First-principles data

| Formula | Symmetry | Case | Method | Remark | Result |
|---|---|---|---|---|---|
| monoclinic Zn3Te2Se | No. 9 | N_Te, site 4a at 0.39 0.25 0.64, in the growth that favours it most | r²SCAN+rVV10 with HSE06 band edges | - | ΔEf(q = 0) with the Fermi energy at the VBM 2.66 eV; ΔEf(q = -1) with the Fermi energy at the VBM 2.72 eV |
| tetragonal LuCu2O4 | No. 88 | (211) face, top layer O, then LuO2 | r2SCAN | - | WF 5.2 eV |
| Ag2Ga2SeS3 | C2 | Ag vacancy, in the growth that favours it most | r²SCAN with HSE06 band edges | - | ΔEf(q = 0) with the Fermi energy at the VBM 1.02 eV; ΔEf(q = -1) with the Fermi energy at the VBM 1.10 eV |
| cubic ZrTi3N4 | No. 221 | dilute limit of Cu doping | r2SCAN | it replaces Ti; with a chemical potential of -2.86 eV for the replaced atom | solution energy E_sol (elemental solute reference) 1.21 eV |
| wurtzite GaN | - | (Li_Ga–S_N) defect complex | HSE06 | - | net spin moment at charge +1 2 Bohr magnetons; net spin moment at charge 0 1 Bohr magnetons; net spin moment at charge -1 0 Bohr magnetons |
| rhombohedral Cs2KVF6 | No. 166 | (01-12) face, top layer half a plane of Cs, then F | r²SCAN+U | - | specific surface energy 0.4 J/m² |
| CuAu-I-type Ga2SbAs | - | As_Sb, in the growth that favours it most | r²SCAN+rVV10 with HSE06 band edges | - | ΔEf(q = 0) with the Fermi energy at the VBM -0.10 eV |
| monoclinic ScGa3N4 | No. 8 | V_N, site 2a at 0.06 0 0.71 | HSE06 | further charges may be stable | (0/1-) acceptor level above the valence band 3.20 eV; (0/1-) acceptor level below the conduction band 0.19 eV |
| orthorhombic NaGaCl4 | No. 19 | Na vacancy diffusion, ion charge: 1, path: the easiest that leads in all three directions | r²SCAN+rVV10 on a learned potential's paths | - | migration barrier Em for 3D percolation 0.69 eV |
| orthorhombic Pb3ZrTi2O9 | No. 25 | V_Zr | r²SCAN with HSE06 band edges | further charges may be stable | number of unpaired electrons (q = 0) 2; number of unpaired electrons (q = -2) 0.00; number of unpaired electrons (q = -4) 0.00 |
| zinc blende ZnS | - | (Cl_S–V_Zn) defect complex | r2SCAN | - | metastable (0/1-) acceptor level above the valence band 0.28 eV |
| Sc4AsS2 | Cmcm | (100) surface, ending in Sc4AsS2 over Sc4AsS2 | r2SCAN | - | specific surface energy 1.5 J/m² |